Computed values

crystal & space group & system & theory & result \\
\hline
niobium(III) oxide (Nb$_{2}$O$_{3}$) & C2/c & (100) surface plane, d$_{slab}$ = 8.2 Å & DFT-r2SCAN & mean distance to the nearest neighbour 2.055 Å; distance between the film's outermost nuclei 7.135 Å; shortest distance between two atoms 2.018 Å \\
Sc$_{3}$Ir$_{2}$Ga$_{4}$(001) & C2/m & d$_{slab}$ = 13.9 Å & DFT-r2SCAN & mean distance to the nearest neighbour 2.619 Å; distance between the film's outermost nuclei 12.52 Å; shortest distance between two atoms 2.473 Å \\
ErNiAl(10$\bar{1}$0) & P$\bar{6}$2m & d$_{slab}$ = 6.0 Å & DFT-PBEsol & mean distance to the nearest neighbour 2.582 Å; distance between the film's outermost nuclei 4.840 Å; shortest distance between two atoms 2.445 Å \\
Y2InP & R-3m & (11-20) surface, 7.7 Å film & DFT-r2SCAN & mean distance to the nearest neighbour 2.828 Å; distance between the film's outermost nuclei 6.158 Å; shortest distance between two atoms 2.715 Å \\
EuRhSi$_{3}$(100) & I4mm & d$_{slab}$ = 6.2 Å & DFT-PBEsol & mean distance to the nearest neighbour 2.496 Å; distance between the film's outermost nuclei 4.252 Å; shortest distance between two atoms 2.317 Å \\
Ba$_{2}$HfS$_{2}$Se$_{2}$(001) & I4/mmm & d$_{slab}$ = 16.2 Å & DFT-HSE06 & mean distance to the nearest neighbour 2.765 Å; distance between the film's outermost nuclei 13.64 Å; shortest distance between two atoms 2.481 Å \\
B-tantalum pentoxide(001) & - & d$_{slab}$ = 8.0 Å & DFT-r2SCAN & mean distance to the nearest neighbour 1.845 Å; distance between the film's outermost nuclei 9.149 Å; shortest distance between two atoms 1.737 Å \\
HfPtCuIn(110) & F$\bar{4}$3m & d$_{slab}$ = 9.1 Å & DFT-r2SCAN & mean distance to the nearest neighbour 2.715 Å; distance between the film's outermost nuclei 7.200 Å; shortest distance between two atoms 2.671 Å \\
Pd$_{3}$Cu(0001) & P6$_{3}$/mmc & d$_{slab}$ = 8.9 Å & DFT-r2SCAN & mean distance to the nearest neighbour 2.676 Å; distance between the film's outermost nuclei 6.704 Å; shortest distance between two atoms 2.666 Å \\
CoPt(11$\bar{2}$0) & R3m & d$_{slab}$ = 6.7 Å & DFT-r2SCAN & mean distance to the nearest neighbour 2.468 Å; distance between the film's outermost nuclei 5.414 Å; shortest distance between two atoms 2.257 Å \\
Hf$_{2}$Zr$_{3}$N$_{4}$(10$\bar{1}$0) & P$\bar{3}$m1 & d$_{slab}$ = 8.3 Å & DFT-r2SCAN & mean distance to the nearest neighbour 2.161 Å; distance between the film's outermost nuclei 7.082 Å; shortest distance between two atoms 2.023 Å \\
MgZrAg & - & thin (110)-oriented layer, ~12 Å thick, indexed on the ordered crystal's axes, outermost Ag replaced by Cu & DFT-PBEsol & mean distance to the nearest neighbour 2.749 Å; height between the outermost atoms 9.636 Å; distance from a replaced site to the nearest atom of the rest of the film 2.654 Å \\
CaCu$_{2}$S$_{2}$(11$\bar{2}$0) & P$\bar{3}$m1 & d$_{slab}$ = 3.8 Å & DFT-HSE06 & mean distance to the nearest neighbour 2.345 Å; distance between the film's outermost nuclei 2.107 Å; shortest distance between two atoms 2.250 Å \\
BaAg$_{2}$InSe$_{4}$(100) & I$\bar{4}$2m & d$_{slab}$ = 7.2 Å & DFT-r2SCAN & mean distance to the nearest neighbour 2.629 Å; distance between the film's outermost nuclei 6.664 Å; shortest distance between two atoms 2.517 Å \\
Na$_{3}$Ba$_{3}$PBi$_{2}$(10$\bar{1}$0) & P$\bar{6}$2m & d$_{slab}$ = 14.5 Å & DFT-HSE06 & mean distance to the nearest neighbour 3.241 Å; distance between the film's outermost nuclei 12.96 Å; shortest distance between two atoms 3.112 Å \\
Pt2Ni8Ga & C2/m & (110) surface, 6.9 Å film & DFT-r2SCAN & mean distance to the nearest neighbour 2.427 Å; distance between the film's outermost nuclei 6.215 Å; shortest distance between two atoms 2.360 Å \\
Y$_{5}$ZrN$_{6}$(010) & C2/m & d$_{slab}$ = 5.1 Å & DFT-r2SCAN & mean distance to the nearest neighbour 2.306 Å; distance between the film's outermost nuclei 3.304 Å; shortest distance between two atoms 2.217 Å \\
BaMgZn$_{2}$Ga$_{2}$(11$\bar{2}$0) & P$\bar{3}$m1 & d$_{slab}$ = 4.4 Å & DFT-r2SCAN & mean distance to the nearest neighbour 2.781 Å; distance between the film's outermost nuclei 2.598 Å; shortest distance between two atoms 2.547 Å \\
SrNiGeN(100) & P4/nmm & d$_{slab}$ = 5.6 Å & DFT-r2SCAN & mean distance to the nearest neighbour 2.098 Å; distance between the film's outermost nuclei 4.178 Å; shortest distance between two atoms 1.773 Å \\
AuCu$_{2}$Zn(110) & Pmmm & d$_{slab}$ = 8.7 Å & DFT-r2SCAN & mean distance to the nearest neighbour 2.598 Å; distance between the film's outermost nuclei 6.857 Å; shortest distance between two atoms 2.565 Å \\
nickel(II) telluride (NiTe) & R3m & (11$\bar{2}$0) surface plane, d$_{slab}$ = 5.2 Å & DFT-r2SCAN & mean distance to the nearest neighbour 2.459 Å; distance between the film's outermost nuclei 3.744 Å; shortest distance between two atoms 2.384 Å \\
ordered Ta$_{0.5}$Nb$_{0.5}$W(110) & Fm$\bar{3}$m & d$_{slab}$ = 9.1 Å & DFT-r2SCAN & mean distance to the nearest neighbour 2.741 Å; distance between the film's outermost nuclei 6.813 Å; shortest distance between two atoms 2.728 Å \\
LaNiO$_{3}$(010) & C2/c & d$_{slab}$ = 5.4 Å & DFT-PBEsol & mean distance to the nearest neighbour 1.959 Å; distance between the film's outermost nuclei 4.713 Å; shortest distance between two atoms 1.836 Å \\
TiCoP & Pnma & (010) surface, 7.0 Å film & DFT-r2SCAN & mean distance to the nearest neighbour 2.287 Å; distance between the film's outermost nuclei 5.525 Å; shortest distance between two atoms 2.132 Å \\
LaNi$_{2}$BiSb(100) & P4/nmm & d$_{slab}$ = 9.1 Å & DFT-r2SCAN & mean distance to the nearest neighbour 2.597 Å; distance between the film's outermost nuclei 7.644 Å; shortest distance between two atoms 2.506 Å \\
rubidium ozonide (RbO$_{3}$) & P2$_{1}$/c & (001) surface plane, d$_{slab}$ = 3.7 Å & DFT-PBEsol & mean distance to the nearest neighbour 1.720 Å; distance between the film's outermost nuclei 2.145 Å; shortest distance between two atoms 1.349 Å \\
NaBeSb(11$\bar{2}$0) & P6$_{3}$/mmc & d$_{slab}$ = 8.3 Å & DFT-HSE06 & mean distance to the nearest neighbour 2.553 Å; distance between the film's outermost nuclei 6.667 Å; shortest distance between two atoms 2.256 Å \\
ordered Ga$_{0.5}$Al$_{0.5}$P$_{0.5}$As$_{0.5}$(11$\bar{2}$0) & P3m1 & d$_{slab}$ = 5.9 Å & DFT-HSE06 & mean distance to the nearest neighbour 2.357 Å; distance between the film's outermost nuclei 4.447 Å; shortest distance between two atoms 2.302 Å \\
MgZrRuRh(110) & F$\bar{4}$3m & d$_{slab}$ = 6.7 Å & DFT-r2SCAN & mean distance to the nearest neighbour 2.671 Å; distance between the film's outermost nuclei 4.880 Å; shortest distance between two atoms 2.645 Å \\
ordered In$_{0.75}$Ga$_{0.25}$Te$_{0.75}$Se$_{0.25}$ & - & two-dimensional structure & DFT-r2SCAN & mean distance to the nearest neighbour 2.698 Å; height between the outermost atoms 5.567 Å; lattice constant a 4.192 Å; lattice constant b 7.266 Å; mean distance from Se to its 3 nearest neighbours 2.616 Å; mean distance from Te to its 3 nearest neighbours 2.815 Å \\
Ta$_{5}$Pt(100) & C2/m & d$_{slab}$ = 14.4 Å & DFT-r2SCAN & mean distance to the nearest neighbour 2.775 Å; distance between the film's outermost nuclei 12.76 Å; shortest distance between two atoms 2.692 Å \\
ZrTiPt2Si2 & R3m & (11-20) surface, 4.2 Å film & DFT-r2SCAN & mean distance to the nearest neighbour 2.445 Å; distance between the film's outermost nuclei 2.549 Å; shortest distance between two atoms 2.354 Å \\